First-principles data

Compound & Symmetry & System & Functional & Remark & Surface energy [J/m2] \\
\hline
GeHfO3 & R3m, rhombohedral & (11-20) surface plane, thickness t = 8.6 Å & HSE & - & 0.70 \\
Fe2Ir & C2/m & (100) surface, 4.2 Å film & MACE-MPA-0 (machine-learned potential) & - & 2.54 \\
SrNi2Ga2 intermetallic & I4/mmm, tetragonal & (1 0 0) surface plane, thickness t = 12.4 Å & N12 & doubtful: it includes the strain energy of another functional's geometry & 1.07 \\
SnZn2SiAs4 & I-42m, tetragonal & (1 0 0) surface plane, thickness t = 11.4 Å & HSE & - & 0.79 \\
NiCu2Al2 & Cm & (010) surface, 7.1 Å film & r²SCAN & - & 1.90 \\
vanadium gallium carbide V6Ga2C & I4/mmm, tetragonal & (1 0 1) surface plane, thickness t = 17.6 Å & HSE & doubtful: it includes the strain energy of another functional's geometry & 2.48 \\
yttrium zirconium oxide Y2Zr2O7 & C2/m, monoclinic & (0 1 0) surface plane, thickness t = 9.4 Å & DFT-LDA & doubtful: it includes the strain energy of another functional's geometry & 1.41 \\
Co3PtNi2 & P3m1 & (11-20) surface, 5.1 Å film & GGA-PBEsol & - & 2.46 \\
rubidium vanadium chloride RbVCl6 & C2/m, monoclinic & (0 1 0) surface plane, thickness t = 13.8 Å & GGA-PBEsol & - & 0.04 \\
Sb3Te2Se2 & C2/m, monoclinic & (1 1 0) surface plane, thickness t = 12.2 Å & optB88-vdW & doubtful: it includes the strain energy of another functional's geometry & 0.37 \\
HfPt3Pd4 intermetallic & Immm, orthorhombic & (0 1 0) surface plane, thickness t = 9.9 Å & rev-vdW-DF2 & doubtful: it includes the strain energy of another functional's geometry & 2.21 \\
ZrCuGa intermetallic & Pnma, orthorhombic & (1 0 0) surface plane, thickness t = 6.5 Å & DFT-LDA & doubtful: it includes the strain energy of another functional's geometry & 2.29 \\
TiNb intermetallic & P4/mmm, tetragonal & (1 1 0) surface plane, thickness t = 14.5 Å & r2SCAN+SOC & - & 2.14 \\
Ca2NH & R-3m, rhombohedral & (11-20) surface plane, thickness t = 3.5 Å & BEEF-vdW & doubtful: it includes the strain energy of another functional's geometry & 0.94 \\
Hf2ZnC & R-3m & (11-20) surface, 9.7 Å film & SG4 & doubtful: it includes the strain energy of another functional's geometry & 2.54 \\
platinum silver oxide PtAgO2 & C2/m, monoclinic & (0 1 0) surface plane, thickness t = 7.7 Å & GGA-PBEsol & - & 1.71 \\
Zr2RuZn intermetallic & P4/mmm, tetragonal & (1 1 0) surface plane, thickness t = 4.6 Å & HSE & doubtful: it includes the strain energy of another functional's geometry & 1.82 \\
strontium platinum silicide SrPt3Si2 & P63/mmc, hexagonal & (10-10) surface plane, thickness t = 3.6 Å & SevenNet-0 (machine-learned potential) & - & 1.29 \\
Ag2GaS3 & Cc & (010) surface, 6.0 Å film & HISS & doubtful: it includes the strain energy of another functional's geometry & 0.53 \\
hafnium tantalum silicide HfTa4Si3 & I4/mcm, tetragonal & (1 0 1) surface plane, thickness t = 4.5 Å & r2SCAN+SOC & doubtful: it includes the strain energy of another functional's geometry & 2.11 \\
cadmium tin sulfide CdSnS2 & P63mc, hexagonal & (11-20) surface plane, thickness t = 9.9 Å & DFT-LDA & doubtful: it includes the strain energy of another functional's geometry & 0.37 \\
TiAu3Zn2 & P4/mmm & (110) surface, 8.6 Å film & r2SCAN+D3(BJ)-ATM & - & 1.35 \\
Ru3Ga2Al intermetallic & Cmmm, orthorhombic & (1 0 0) surface plane, thickness t = 6.3 Å & r²SCAN & - & 2.06 \\
hafnium tantalum niobium germanide Hf2TaNbGe2 & Immm, orthorhombic & (0 0 1) surface plane, thickness t = 14.7 Å & rev-vdW-DF2 & doubtful: it includes the strain energy of another functional's geometry & 2.05 \\
TiPtCuAl intermetallic & F-43m, cubic & (1 1 0) surface plane, thickness t = 4.3 Å & r²SCAN & - & 1.80 \\
BaSrAgBi intermetallic & F-43m, cubic & (1 1 0) surface plane, thickness t = 11.5 Å & DFT-LDA & doubtful: it includes the strain energy of another functional's geometry & 0.57 \\
gadolinium osmium silicide GdOs2Si2 & I4/mmm, tetragonal & (1 0 0) surface plane, thickness t = 6.2 Å & GGA-PBEsol & - & 2.58 \\
Fe4ZnGa intermetallic & C2/m, monoclinic & (0 1 0) surface plane, thickness t = 8.1 Å & r²SCAN & - & 1.99 \\
PdAg3 intermetallic & P63/mmc, hexagonal & (0001) surface plane, thickness t = 11.6 Å & EAM (force field) & - & 1.03 \\
Pd5Au2Zn2 intermetallic & C2/m, monoclinic & (0 1 0) surface plane, thickness t = 7.9 Å & MACE-MPA-0 (machine-learned potential) & - & 1.29 \\
Co2AgCu intermetallic & I4/mmm, tetragonal & (1 0 0) surface plane, thickness t = 3.6 Å & MACE-MPA-0 (machine-learned potential) & - & 1.23 \\
barium nickel oxide BaNiO2 & Cmcm, orthorhombic & (1 0 0) surface plane, thickness t = 11.3 Å & GAM & doubtful: it includes the strain energy of another functional's geometry & 1.08 \\